DFT results

r²SCAN+rVV10 gives a random substitutional alloy of AgIn0.25Al0.75Te2 (I-42d, #122) an avg. NN spacing (In–Te) of 2.79 Å and an avg. NN spacing (Al–Te) of 2.63 Å. r²SCAN+U+rVV10 predicts that the Cs3Cr2Cl9(0001) surface (P63/mmc, #194) (terminated by Cs over 3 Cl, from the bulk band edges) has an electron affinity of 3.93 eV.